Computed values

DFT-PBEsol run on TiNiCo2Si2 (Pmc21), 1 + 1 superlattice finished: mean distance from Ni to its 16 nearest neighbours = 2.772 Å